HfZr3O8 (#121) (-1.5% biaxial strain parallel to (110)) was studied in PET-OMat-S (machine-learned potential), where its energy relative to the unstrained cell equals 4.565 meV/atom and its mean in-plane stress, positive in tension equals -4.337 GPa. Within AM05, SnPb4Ge5 (#82) is found to have a formation energy of 0.21 eV/atom. Within PET-OMAD-S (machine-learned potential), W2TaSi3 (Cm) (remark: without LO-TO splitting) is found to have a highest zone-center phonon of 457 cm-1. Within r2SCAN, Pb3HfSn2S9 (Cmmm) is found to have a density of 5.829 g/cm³, a mean distance to the nearest neighbour of 2.580 Å, a lattice constant a of 6.971 Å, a lattice constant b of 22.10 Å, a lattice constant c of 4.903 Å and a mean distance from the Sn site to its 6 nearest neighbours of 2.536 Å. Within PBE, Cd2SeSO8 (#38) (+0.8% biaxial strain parallel to (001)) is found to have a longest distance from Se to its first shell of neighbours of 1.696 Å and a strain normal to the (001) plane of -0.752 %. Within HSE06@PBE, Ag5PS4I2 (Amm2) (+2% biaxial strain in the (001) plane, other dimensions held) is found to have a calculated band gap of 2.01 eV. TiO2 (#137) (in the unit cell of HfO2) was studied in HSE06, where its calculated band gap equals 3.17 eV. As measured, unstrained TiO2 (anatase, I41/amd) has a band gap of 3.2 eV. Within BLYP, Fe4Ni (#166) (remark: doubtful: it includes the strain energy of another functional's geometry) is found to have a formation energy of 0.01 eV/atom. Within PBE+D3(BJ), Al2B2N3As (#160) (under an applied pressure of 1 GPa) is found to have a lattice constant a of 2.748 Å, a lattice constant c of 36.91 Å, a density of 3.972 g/cm³, a mean distance to the nearest neighbour of 1.742 Å, a shortest distance from As to its first shell of neighbours of 2.173 Å and a longest distance from As to its first shell of neighbours of 2.173 Å. Cu2AlGaO4 (P-3m1) was studied in GW (G₀W₀@PBE), where its calculated smallest direct gap equals 3.252 eV. Within PBE, HfTi3O8 (#71) (uniaxial [010] strain of +2%, laterally clamped) is found to have a mean distance to the nearest neighbour of 1.973 Å, a shortest distance from Hf to its first shell of neighbours of 2.074 Å and a longest distance from Hf to its first shell of neighbours of 2.123 Å. Within MACE-MPA-0 (machine-learned potential), TiMoCo4 (#216) (+0.5% axial strain in the [111] direction) is found to have an energy relative to the unstrained cell of 0.175 meV/atom and a uniaxial stress, positive in tension of 0.955 GPa. Ba2BiTaO6 (C2/m) was studied in PBEsol, where its elastic Debye temperature equals 316.4 K. PbGeBr4 (#12) was studied in WC (remark: doubtful), where its volume equals 29.4 Å³/atom. Zn2As2O7 (#12) (+1% biaxial strain parallel to (010)) was studied in r2SCAN, where its lattice constant a equals 6.717 Å, its lattice constant b equals 8.385 Å, its lattice constant c equals 4.855 Å, its density equals 4.921 g/cm³, its mean distance to the nearest neighbour equals 1.751 Å and its shortest distance from O to its first shell of neighbours equals 1.685 Å. LiCdPO4 (#82) was studied in PBE+D3(BJ) (remark: doubtful: it includes the strain energy of another functional's geometry), where its formation energy equals -2.02 eV/atom.